* In₂Se₅(100) slab [I4/m, No. 87], 3.6 Å thick: DFT (r2SCAN) average nearest-neighbor distance ⟨dNN⟩ 2.522 Å, geometric slab thickness excluding atomic radii 2.968 Å, shortest nearest-neighbor distance 2.480 Å
* In₃TiGa₅Sb₉ [P1, No. 1], closely spaced impurity pair: DFT (r2SCAN) total spin moment ms of the cell 2 Bohr magnetons, maximum local spin moment 0.985 Bohr magnetons, defect–defect interaction energy (negative if attractive) 0.001 eV
* Sn3PtS8 [P2/m], sheet, 1 layer: HSE06+D3 electron affinity 4.5 eV
* T2-Ta5B2Si [I4/mcm], neutral B interstitial, 32-atom cell, from the pure elements: r2SCAN+SOC (remark: doubtful: it includes the strain energy of another functional's geometry) formation energy E_f 2.1 eV
* CuAuAl₂Se₄ [I4̄, No. 82]: DFT (r2SCAN) Debye temperature from elastic constants 205.6 K
* Y₂CuAl₃(101̄0) slab [P6₃/mmc, No. 194], 9.5 Å thick: r2SCAN+D3(BJ)-ATM density of states within about 0.2 eV of the Fermi energy 0.682 states/eV per atom
* RbAgH2Br4 [I222]: HLE16 ε∞ (isotropic average) 2.429, static refractive index n(0) averaged over directions 1.558
* BaTiO₃ [C222₁, No. 20], Fe dopant on a Ti site (FeTi) (site 1 of 2), 1 out of 6: MS0 total spin moment ms of the cell 2 Bohr magnetons, maximum local spin moment 1.667 Bohr magnetons
* Hf₄RuRh₃(100) slab [I4/mmm, No. 139], 11.3 Å thick: r2SCAN+SOC vacuum work function 4.2 eV
* CaMg₂₆Sc₁₈Ru₉ [P4/mmm, No. 123]: HSE12s density of states within about 0.4 eV of the Fermi energy 0.357 states/eV per atom
* RuNi₄Al₅ [P4/m, No. 83], neutral Al vacancy (VAl) (14-fold site), 30-atom supercell, referenced to the pure elements: TM (remark: doubtful: it includes the strain energy of another functional's geometry) formation energy E_f 3.3 eV
* L12 PtNi3 [Pm-3m], Cu substituting for Pt, 1 in 8: hybrid DFT (HSE06) (remark: doubtful: the cells may be in different spin or electronic states, so their differences needn't come from the stated change) density of states within about 0.4 eV of the Fermi energy 0.300 states/eV per atom, DOS spin polarization near EF -51.76 %, total spin moment ms of the cell 25.96 Bohr magnetons, maximum local spin moment 1.078 Bohr magnetons
* NaNbRhIn [F-43m]: BLYP (remark: doubtful) me* 0.14 m₀
* HfZrSnSe₆ [R3, No. 146], isolated sheet, 1L: DFT-PBEsol electron affinity 5.7 eV
* Mn₂PAs [Pmn2₁, No. 31]: hybrid DFT (HSE06) total magnetic moment per atom 1.3 μB per atom
* LaPdZn₂Si(010) slab [Imm2, No. 44], 8.6 Å thick: DFT (r2SCAN) specific surface energy 1.2 J/m^2
* V₃PO₇(112̄0) slab [R3m, No. 160], 12.0 Å thick: HISS VBM depth below vacuum 6.7 eV
* La₆SbBi₅ [C2/m, No. 12], As dopant on a Bi site (AsBi) (site 1 of 3), 1 out of 15: SG4 density of states within about 0.4 eV of the Fermi energy 0.221 states/eV per atom
* MnO2 [Pnnm], neutral O vacancy, 24-atom cell: BEEF-vdW density of states within about 0.4 eV of the Fermi energy 0.274 states/eV per atom, DOS spin polarization near EF -1.64 %, total spin moment ms of the cell 0.171 Bohr magnetons, maximum local spin moment 3.103 Bohr magnetons
* Ti₃Fe₂Ga(110) slab [P4/mmm, No. 123], 6.2 Å thick: DFT (r2SCAN) average nearest-neighbor distance ⟨dNN⟩ 2.509 Å, geometric slab thickness excluding atomic radii 4.422 Å, shortest nearest-neighbor distance 2.370 Å
* Hf₄ZrFe₅(110) slab [P4/mmm, No. 123], 8.8 Å thick: DFT (r2SCAN) total magnetic moment per atom 0.4 μB per atom
* BaCaSn(001) slab [Pnma, No. 62], 14.3 Å thick: DFT (r2SCAN) specific surface energy 0.6 J/m^2
* InP, Hf dopant on an In site (HfIn), 1 out of 16: SevenNet-l3i5 (machine-learned potential) energy of substitution -0.8 eV
* Hf₂PSe₂ [R3̄m, No. 166]: DFT (LDA) volume 21 Å^3/atom